Computed values

[r2SCAN meta-GGA] Li2 O1 (space group Fm3̄m), point defect Si_O, 1 in 16: energy of substitution = 11.2 eV